{"formula": "B1 scandium nitride(001) surface", "case": "13.4-Å-thick slab", "xc": "DFT (PBE)", "remark": "doubtful: it includes the strain energy of another functional's geometry", "E_surf [J/m^2]": 1.14}
{"formula": "As2Ga4PSb", "sg": "No. 25", "xc": "MACE-MPA-0 (machine-learned potential)", "ΔEf [eV per atom]": -0.30}
{"formula": "TaSiC2", "sg": "P63mc", "case": "In substituting for Si, 1 in 8", "xc": "DFT (PBEsol)", "mean density of states in a window of roughly ±0.4 eV centred on EF [states/eV per atom]": 0.304}
{"formula": "BaCaH18Re2", "sg": "No. 164", "xc": "DFT (PBE)", "cell volume per atom [Å3/atom]": 9.4}
{"formula": "ordered Hf0.5Ti0.5O2(100) surface", "sg": "No. 113", "case": "4.8-Å-thick slab", "xc": "DFT (PBEsol)", "remark": "doubtful: it includes the strain energy of another functional's geometry", "E_surf [J/m^2]": 1.10}
{"formula": "ordered Ge0.75Si0.25(11-20) surface", "sg": "No. 160", "case": "d_slab = 9.8 Å, hydrogen termination", "xc": "DFT-LDA", "centre-to-centre vertical distance between the film's highest and lowest atoms other than hydrogen [Å]": 7.889, "minimum interatomic distance excluding H atoms [Å]": 2.372}
{"formula": "Mo2STe7W2", "sg": "No. 6", "xc": "PBE+D3(BJ)", "unit-cell parameter a [Å]": 6.276, "cell length b [Å]": 3.421, "lattice constant c [Å]": 13.26, "D_calc [g cm⁻³]": 8.718, "avg. NN distance rNN [Å]": 2.654, "∠(a, c) of the conventional cell [°]": 96.55}
{"formula": "Hf2O12Sr4TiZr", "sg": "No. 83", "xc": "DFT (PBEsol)", "static relative permittivity": 71.3}